{"compound": "LaO(ClO2)", "space_group": "Pcca", "method": "r2SCAN+rVV10", "lowest optical phonon frequency [1/cm]": 72, "ω_max(Γ) with LO–TO splitting [1/cm]": 869, "combined spectral width of the hyperbolic regions [1/cm]": 301, "lowest polar phonon frequency [1/cm]": 72}
{"compound": "Ba2BiBrCl6", "space_group": "Immm, no. 71", "method": "r2SCAN+rVV10", "lowest optical phonon frequency [1/cm]": -22, "highest vibrational frequency [1/cm]": 248}
{"compound": "NaGeP", "space_group": "R3m, no. 160", "method": "r2SCAN+rVV10", "lowest optical phonon frequency [1/cm]": 105, "ω_max(Γ) with LO–TO splitting [1/cm]": 377, "frequency of Na vibrating in phase with its periodic images [1/cm]": 126}
{"compound": "LiIn2Te3I", "space_group": "Cm, no. 8", "method": "r2SCAN+rVV10", "lowest optical phonon frequency [1/cm]": 25, "ω_max(Γ) with LO–TO splitting [1/cm]": 338}
{"compound": "CdTaVO6", "space_group": "Cm, no. 8", "method": "r2SCAN+rVV10", "lowest optical phonon frequency [1/cm]": 44, "ω_max(Γ) with LO–TO splitting [1/cm]": 930, "combined spectral width of the hyperbolic regions [1/cm]": 657, "lowest polar phonon frequency [1/cm]": 44}
{"compound": "SrCaNF", "space_group": "R3m, no. 160", "method": "r2SCAN+rVV10", "lowest optical phonon frequency [1/cm]": 141, "ω_max(Γ) with LO–TO splitting [1/cm]": 526, "combined spectral width of the hyperbolic regions [1/cm]": 297}
{"compound": "Cs2PdAs2", "space_group": "Cmcm", "method": "r2SCAN+rVV10", "lowest optical phonon frequency [1/cm]": 42, "ω_max(Γ) with LO–TO splitting [1/cm]": 290}
{"compound": "Pb5I2F8", "space_group": "R3m, no. 160", "method": "r2SCAN+rVV10", "lowest optical phonon frequency [1/cm]": -32, "highest vibrational frequency [1/cm]": 402}
{"compound": "LiGdCoH6", "space_group": "F-43m, no. 216", "method": "DFT (r2SCAN)", "lowest optical phonon frequency [1/cm]": 176, "maximum phonon frequency ω_max at the Gamma point (no NAC) [1/cm]": 1623, "frequency of H vibrating in phase with its periodic images [1/cm]": 1127}